Simulation summary

Task: estimate the PBEsol result for orthorhombic CoPdNi4Si12 in Cmmm, orthorhombic (remark: doubtful).
Answer: ΔE_mix vs. I4/mmm CoNi2Si6 and I4/mmm PdNi2Si6 7.249 meV atom⁻¹